Simulation summary

Q: What does DFT (r2SCAN) give for hafnium substituting for silicon (Hf_Si) in cobalt disilicide (space group Fm-3m, no. 225) (remark: not checked against measurements)?
A: The formation energy relative to the most stable Hf site in the extreme Co-rich limit, where a native defect has zero formation energy is 0.00 eV, the formation energy relative to the most stable Hf site in the extreme Si-rich limit, where a native defect has zero formation energy is 0.47 eV and the relative formation energy of Hf (most stable site = 0) at chemical potentials midway between the two limits is 0.24 eV.